AuInSn2 (Cmcm) by r²SCAN -> absorption of a small sphere in water (400 to 700 nm) 7.4 μm²/μm³, absorption of a small sphere in water (700 to 1350 nm) 2.0 μm²/μm³
V2AsN (P63/mmc, no. 194) by r²SCAN -> absorption of a small sphere in water (400 to 700 nm) 14 μm²/μm³, absorption of a small sphere in water (700 to 1350 nm) 3.5 μm²/μm³
VWCo6 (P-6m2, no. 187) by r²SCAN -> absorption of a small sphere in water (400 to 700 nm) 6.1 μm²/μm³, absorption of a small sphere in water (700 to 1350 nm) 1.9 μm²/μm³
Mn2AsO6 (P42/mnm, no. 136) by r2SCAN+U -> absorption of a small sphere in water (400 to 700 nm) 12 μm²/μm³, absorption of a small sphere in water (700 to 1350 nm) 11 μm²/μm³
Ni4ZnAl5 (P4/mmm, no. 123) by r²SCAN -> absorption of a small sphere in water (400 to 700 nm) 19 μm²/μm³, absorption of a small sphere in water (700 to 1350 nm) 4.4 μm²/μm³
RaGa2 (P6/mmm, no. 191) by r²SCAN -> absorption of a small sphere in water (400 to 700 nm) 14 μm²/μm³, absorption of a small sphere in water (700 to 1350 nm) 7.6 μm²/μm³
TaSe5 (Cmcm, no. 63) by r2SCAN+rVV10 -> absorption of a small sphere in water (400 to 700 nm) 19 μm²/μm³, absorption of a small sphere in water (700 to 1350 nm) 5.9 μm²/μm³
BaNiCuSi (P63mc, no. 186) by r²SCAN -> absorption of a small sphere in water (400 to 700 nm) 30 μm²/μm³, absorption of a small sphere in water (700 to 1350 nm) 6.2 μm²/μm³
Zr2Ag3In3 (Pmmm, no. 47) by r²SCAN -> absorption of a small sphere in water (400 to 700 nm) 15 μm²/μm³, absorption of a small sphere in water (700 to 1350 nm) 8.2 μm²/μm³
VGeAs (P4/nmm) by r²SCAN -> absorption of a small sphere in water (400 to 700 nm) 5.8 μm²/μm³, absorption of a small sphere in water (700 to 1350 nm) 2.2 μm²/μm³
Pt2ZnIn (I4/mmm, no. 139) by r²SCAN -> absorption of a small sphere in water (400 to 700 nm) 19 μm²/μm³, absorption of a small sphere in water (700 to 1350 nm) 6.2 μm²/μm³
La2TaNbN5 (Cmc21, no. 36) by r²SCAN -> absorption of a small sphere in water (400 to 700 nm) 5.6 μm²/μm³, absorption of a small sphere in water (700 to 1350 nm) 8.5 μm²/μm³
Y2Ti2Ge2C (I4/mmm, no. 139) by r²SCAN -> absorption of a small sphere in water (400 to 700 nm) 14 μm²/μm³, absorption of a small sphere in water (700 to 1350 nm) 4.5 μm²/μm³
ZrNiAu (I4mm, no. 107) by r²SCAN -> absorption of a small sphere in water (400 to 700 nm) 8.1 μm²/μm³, absorption of a small sphere in water (700 to 1350 nm) 5.2 μm²/μm³
LaAg4 (I4/mmm, no. 139) by r²SCAN -> absorption of a small sphere in water (400 to 700 nm) 36 μm²/μm³, absorption of a small sphere in water (700 to 1350 nm) 5.1 μm²/μm³
TiVRh6 (P4/mmm, no. 123) by r²SCAN -> absorption of a small sphere in water (400 to 700 nm) 6.0 μm²/μm³, absorption of a small sphere in water (700 to 1350 nm) 2.1 μm²/μm³